First-principles data

1. Sc₃AlN₄ [C2/m, no. 12], -2.4% biaxial strain in the (001) plane, other dimensions held: GGA-PBEsol energy relative to the unstrained cell 22.21 meV/atom, mean in-plane stress, positive in tension -15.00 GPa